Calculated properties

[r2SCAN-L] Cd3S2Se (Cmc2_1): atomic volume = 26.7 Å3/atom
[r2SCAN+D3(BJ)] Cs2SnBrCl3I2 (Fmm2): lowest optical phonon frequency at Γ (imaginary shown as negative) = 14.22 1/cm, average ε∞ = 3.388, polarization-averaged long-wavelength refractive index = 1.841